Calculated properties

r2SCAN+rVV10 run on β-Si3N4(0001) with 6.0 NH2 and 6.0 NH per nm², gain peak (mostly the antisymmetric Si-N stretch of N bonded to Hf and two Si) in the infrared difference spectrum (after less before, reacting groups only, field normal to the surface, 20 cm-1 line width) of the step N-H* + Hf(OMe)4 → N-Hf(OMe)3* + MeOH, 1.5 nm² cell (remark: not checked against measurements; the product may have lower forms) finished: gain in integrated IR intensity per cell, taken as that of one line of matching height = 52 km/mol
RPBE//rev-vdW-DF2 run on the reaction SiHF* → SiF* + H* on Co/Si-terminated CoSi(100) (remark: not checked against measurements) finished: reaction energy relative to isolated adsorbed species, without coadsorbate interactions = 0.18 eV
r2SCAN on r2SCAN+rVV10 geometries run on bare RuAl(110), surface Ru atom (bonded to H, 6 Al and 4 Ru, and to C of the adsorbate; 0.1 Å above the adsorbate-free surface's top heavy atom) beside reacted HCOOH (split into CHO2 (on Al and Ru) and H (on Ru)), coverage 1.00 per nm² (remark: other products may be lower) finished: ground-state partial charge on Ru from Bader analysis = -1.20 e, Bader charge on Ru in the core-hole state, including the charge of the hole = -1.19 e
GGA-PBEsol run on Sc3NiC4 (scandium nickel carbide) (Immm, #71), r²SCAN geometry, a < b < c setting finished: ballistic-limit conductance per cross-sectional area, current crossing the (111) plane = 0.360 ×10¹⁵ S/m²
r²SCAN run on Σ29 (520)[001] symmetric tilt grain boundary in fluorite CoSi2 (remark: may include another fault beside the boundary; a lower structure may exist) finished: r_max of interstitial sites (site centre to nearest nucleus) = 2.42 Å
GGA-PBEsol run on O-deficient, Sc-doped monoclinic Hf0.5Zr0.5O2 (P21/c), 6.25% of cation sites holding Sc and 1.56% of O sites empty for charge neutrality, on a (001) polar-phase template at -1% epitaxial strain, in its own energetically favored orientation, one Hf15Zr15Sc2O63 quasirandom configuration (remark: not checked against measurements) finished: calculated Eg (counting any defect levels) = 3.6 eV
r2SCAN+rVV10 run on (101)-oriented alpha-cristobalite SiO2 with 4.9 Q3 Si-OH surface sites per nm², band of the O-H stretch of weakly hydrogen-bonded OH bonded to Si (the higher in wavenumber of 2 such; one mode per cell) at the reacting site before the step Hf-O-H* + HfCl4 → Hf-O-HfCl3* + HCl (earlier: HfCl4 binds at O-H and loses Cl as HCl, then H2O replaces the grafted group's Cl with OH, releasing HCl (three times)), 1.6 nm² supercell finished: average length of the stretching bonds = 0.966 Å, Cartesian interatomic force constant along the bond = 48.3 eV/Å², H···O hydrogen bond distance = 2.46 Å
optB88-vdW//rev-vdW-DF2 run on COOH* → CO* + OH* on Ru(0001) (remark: the same calculation in rev-vdW-DF2 missed its lab check) finished: activation energy (Ea) relative to the adsorbed reactant state = 0.40 eV
binary-encounter-Bethe (BEB) theory on Hartree-Fock orbitals with an ωB97M-V threshold run on gaseous SiBr(NMe2)3, name: bromotris(dimethylamino)silane (remark: not checked against measurements) finished: electron-impact ionisation rate coefficient for Maxwellian electrons at kT = 2 eV = 9.9e-16 m³/s, electron-impact ionisation rate coefficient for Maxwellian electrons at kT = 3 eV = 6.8e-15 m³/s, electron-impact ionisation rate coefficient for Maxwellian electrons at kT = 5 eV = 4.1e-14 m³/s, electron-impact ionisation rate coefficient for Maxwellian electrons at kT = 10 eV = 2.1e-13 m³/s
RPBE//rev-vdW-DF2 run on SiCl2CH3* → CH3* + SiCl2* on Ni/Si-terminated NiSi(111) finished: activation energy (Ea) relative to the adsorbed reactant state = 1.09 eV
ωB97M-V//ωB97X-D3(BJ) run on gas-phase dissociation Au(CNMe)⁺ → Au + CNMe⁺, CNMe: methyl isocyanide (remark: not checked against measurements) finished: dissociation energy D_0 = 6.10 eV
r2SCAN ΔSCF on r2SCAN+rVV10 geometries run on a-Al2O3 (7.2 OH/nm²), surface Al atom (bonded to 5 O, and to N of the adsorbate; 1.9 Å below the adsorbate-free surface's top heavy atom) beside intact adsorbed BuNH2, at a coverage of 0.90/nm² (remark: one small patch, and a learned potential made the glass; the surface is metastable, as it has a lower form) finished: Al 2p3/2 BE shift from the substrate signal = 0.58 eV, initial-state contribution to the substrate-referenced aluminum 2p3/2 binding-energy shift = 0.49 eV, final-state contribution to the Al 2p3/2 core-level shift relative to the substrate peak = 0.09 eV
LAK on r2SCAN geometries run on amorphous Ga2O3, O atom (bonded to 3 Ga at 1.83 to 1.99 Å) (the 2nd highest in coupling of 3 such), defect-free, quenched sample 2 (remark: such values missed their lab check; a learned potential made the glass) finished: ¹⁷O C_Q = 5.37 MHz
GGA-PBEsol run on otherwise hydrogen-covered silicon (110) face, band of the bend of SiH bonded to Ge and two Si (2 modes per cell) at the reacting site before the step Si2H6(g) → Si2H5* + H* (at two bonded surface atoms (bare Ge and bare Ge)), 1.3 nm² supercell (remark: not checked against measurements; rough, from few k-points) finished: integrated IR absorption intensity per cell, summed over both in-plane polarisations = 510 km/mol
r²SCAN run on B/Lu co-substituted AlN in the layered hexagonal phase, kept flat, with cation-site fractions of 8.33% and 8.33%, respectively, fully relaxed Al40B4Lu4N48 supercell, one special quasi-random structure (remark: the same calculation in HSE06 missed its lab check) finished: calculated Eg (counting any defect levels) = 3.2 eV
HSE06 on r2SCAN+rVV10 geometries run on free-standing (01-11) film of 2 cation layers cut from hexagonal (P-3m1) La2O3, bare slab, Miller indices for a 3.9 × 3.9 × 6.1 Å cell (remark: not checked against measurements) finished: surface energy γ (mean of both faces) = 0.6 J/m^2, energy relative to the bulk hexagonal (P-3m1) phase = 551.2 meV per cation, abs. face-to-face vacuum-level offset = 0.00 eV
HSE06//r2SCAN+rVV10 run on initially bare rutile TiO2(110), after replacing 7.8 O per nm² by 2 Cl each, 1.15 nm² cell (remark: a rebuilt layer, which a real surface needn't reach; sensitive to the slab's thickness) finished: E_VBM − E_vac for the upper half of the slab = -8.69 eV, conduction band minimum of the slab's upper half relative to vacuum = -5.95 eV
ωB97M-V/C-PCM//B3LYP-D4 run on the aqueous cleavage of the Ga-O bond of Ga(OH)F(H2O)-OGa(OH)2(H2O) (a cluster model of Ga2O3) by H2O2 (keeping its O-O bond), 3 further explicit waters, etchant at 1 mol/L, a path on which the metal first binds the new group (remark: this method missed its lab check; includes the metal's uptake of water; the metal may hold too few waters; forms with a further bridge, which can be much lower, were left out) finished: Gibbs free energy of the reactant complex relative to the separated reactants at 25 °C = -9.5 kJ mol⁻¹, Gibbs free energy of the first transition state (Ga-O bond formation) relative to the separated reactants at 25 °C = 5.9 kJ mol⁻¹, G_rel of the intermediate after coordination of a new non-water ligand to the metal and before bond cleavage (25 °C, reference: separated reactants) = -5.7 kJ mol⁻¹, ΔG‡(TS2) with respect to the separated reactants for Ga–O bond scission at 25 °C = 26.5 kJ mol⁻¹, ΔG of the product complex vs. separated reactants (25 °C) = 12.3 kJ mol⁻¹
r²SCAN run on amorphous In-Ga oxide (In:Ga = 1:5), O atom (bonded to 3 Ga; 2.75 Å from the defect) at an O vacancy holding one H (charge +1; as H on metal; the missing O was bonded to 3 Ga; nearest metals Ga at 1.8 Å, Ga at 2.2 Å, Ga at 2.3 Å, Ga at 2.8 Å and Ga at 3.4 Å) (remark: not checked against measurements; a learned potential made the glass; without the cell's charged background, about 0.2 eV higher per unit of positive charge; with the core hole its sign may differ) finished: initial-state O 1s core-level binding energy shift relative to the O average in the defect-free film = 0.54 eV, initial-state ΔBE(O 1s) vs. the same atom without the defect = 0.35 eV
RPBE + transition-state theory with a kT/h prefactor run on a Si dangling bond (backed by two Si and one Ge) near the interface of HfO2/SiO2 on Si0.75Ge0.25(001) strained to Si, 0.4 Å into the Si0.75Ge0.25 from interface 1, the upper (001) face of Si0.75Ge0.25 against SiO2, total charge 0, reaction: Si• + H2O → Si-OH + H (remark: one path at one site in one model; the released atom ends up bonded, not free; an end point may not be fully relaxed; the start differs between HSE06 and r2SCAN; not checked against measurements) finished: log10 of the forward rate constant (s⁻¹) from the ZPE-corrected barrier at 125 °C = 4.6, log10 of the forward rate constant (s⁻¹) from the ZPE-corrected barrier at 400 °C = 8.2
r2SCAN+rVV10 run on single Rh atom on suspended graphene with a one-ring pore (six C atoms removed) and O substituted at its 6 rim sites (remark: this method missed its lab check) finished: E_bind at the most favourable binding site, free-atom reference, positive when bound = 1.82 eV, ETS (through-sheet penetration, free atom = 0) = -0.28 eV, adsorption energy at the most stable site relative to bulk Rh, negative if more stable than the bulk = 3.97 eV, energy at the through-sheet saddle point with respect to bulk rhodium = 5.51 eV, energy at the most stable site relative to an adatom on the pristine sheet = -0.43 eV, saddle-point energy for permeation through the sheet, relative to an adatom on the pristine sheet = 1.11 eV
HSE06 on r2SCAN geometries run on amorphous-phase InGaZnO4, O atom (bonded to 1 In, 2 Ga and 1 Zn; 2.85 Å from the defect) at an O vacancy holding two H (charge +2; as one H on metal and a hydroxyl; the missing O was bonded to 1 In, 1 Ga and 1 Zn; nearest metals Zn at 1.9 Å, Ga at 2.0 Å, In at 2.5 Å, Ga at 2.7 Å and Ga at 3.1 Å) (remark: such values missed their lab check; a learned potential made the glass) finished: ¹⁷O C_Q = 3.70 MHz
GGA-PBEsol run on Σ37 (750)[001] symmetric tilt grain boundary in bcc Nb (remark: the same calculation in r2SCAN missed its lab check) finished: grain-boundary energy, γGB = 0.868 J/m^2
PBE0-D3(BJ)//ωB97X-D3(BJ) run on the gas-phase dissociative electron attachment e⁻ + MoO2Cl(OtBu) → MoO2Cl⁻ + OtBu (remark: not checked against measurements; a ground state's spin is unsure) finished: Eth (thermochemical, 0 K) = 1.80 eV